According to DFT (r2SCAN), Sn3Au3Sr [Pmmn, No. 59] has an interband imaginary permittivity ε″ at 0.5 eV of 83, an interband imaginary permittivity ε″ at 0.75 eV of 57, an interband imaginary permittivity ε″ at 1 eV of 48, an interband imaginary permittivity ε″ at 1.25 eV of 40, an interband imaginary permittivity ε″ at 1.5 eV of 36 and an interband imaginary permittivity ε″ at 2 eV of 24.

At the r2SCAN+rVV10 level, 2Ha-tantalum diselenide shows an average electron effective mass of 2.00 m₀.

At the r2SCAN+U level, MoCa2NaF8 [Cmmm, No. 65] shows a magnetic moment at the Mo site of 1.76 μ_B.

According to r2SCAN + SOC, YScO3 [Ibca] has a r²SCAN energy gap with spin-orbit interaction of 4.53 eV. Measurements on YScO3 (amorphous) find a band gap of 6.0 eV (film).

According to DFT (r2SCAN), InAu3La4 [Pmm2, No. 25] has a mean atomic volume of 29 Å³ per atom.

At the DFT (r2SCAN) level, Pd6Ca2As [R-3m, No. 166] shows a Ca 3d PDOS at EF (states/eV/Ca atom) of 0.094, a Pd 4d PDOS at EF (states/eV/Pd atom) of 0.20, an As 4s PDOS at EF (states/eV/As atom) of 0.032 and an As 4p PDOS at EF (states/eV/As atom) of 0.41.

According to r2SCAN+rVV10 shifted to the HSE06 gap, VMnKTe3 [P21/m, No. 11] has a refractive index along the b axis at 589 nm of 2.87, an index of refraction at 54° to the a-axis for a wavelength of 589 nm of 2.97 and a n (λ = 589 nm, E at 24° to c) of 3.18.

According to DFT (r2SCAN), InTiZrHf [P4/nmm, No. 129] has an electronic DOS at the Fermi energy of 0.97 per eV per atom.

At the DFT (r2SCAN) level, Au2Fe3 [I4/mmm, No. 139] shows a formation energy from the elements of 0.0 eV atom⁻¹.

According to r2SCAN+rVV10, YbNa3Br6 [C2, No. 5] has an Yb 5d PDOS per atom integrated over occupied states of 1.9, an Yb 4f PDOS per atom integrated over occupied states of 13.2, a centre of gravity of the occupied Yb 4f states with respect to the top of the valence band of -1.52 eV, a Br 4p PDOS per atom integrated over occupied states of 5.5 and a centre of gravity of the occupied Br 4p states with respect to the top of the valence band of -1.08 eV.

According to r2SCAN+rVV10, C12H23NO4 [Cc, No. 9] has a computed lowest direct bandgap of 5.39 eV.

At the DFT (r2SCAN) level, Ga3RuScY2Ge2 [Amm2, No. 38] shows a formation energy from the elements of -0.8 eV atom⁻¹.